At the r2SCAN level, an O atom (bonded to 2 In, 1 Ga and 1 Zn; 2.72 Å from the defect) at an O vacancy holding one H (charge -1; as H on metal; the missing O was bonded to 2 In and 2 Zn; nearest metals In at 2.2 Å, In at 2.3 Å, Zn at 2.4 Å, Ga at 2.9 Å and Zn at 3.0 Å) in amorphous In-Ga-Zn-O (In:Ga:Zn = 2:1:3) (remark: not checked against measurements; a learned potential made the glass; it may ionize in a larger cell; metals trap two of the electrons, and in HSE06 such forms are almost never as stable as charge +1; without the cell's charged background, about 0.2 eV higher per unit of positive charge; with the core hole its sign may differ) shows an initial-state oxygen 1s core-electron binding energy minus its mean value in the film without defects of 0.11 eV and a ΔE_B(O 1s, initial state) with respect to the same site in the defect-free cell of 0.03 eV.

At the RPBE level, diffusion of Ni-site Ag via Ni vacancies in Ni (path: the lowest for long-range travel) (remark: this method missed its lab check) shows a diffusion barrier at -1.5% volume change under isotropic (hydrostatic) strain of 1.141 eV, a diffusion barrier at +1.5% volume change under isotropic (hydrostatic) strain of 1.078 eV, a diffusion barrier with -2% equibiaxial strain applied in the (111) plane (most favourable orientation) of 1.158 eV, a diffusion barrier with +2% equibiaxial strain applied in the (111) plane (most favourable orientation) of 1.057 eV, a migration energy at -1% strain under uniaxial stress along [100], most favorable orientation of 1.075 eV and a migration energy at +1% strain under uniaxial stress along [100], most favorable orientation of 1.049 eV.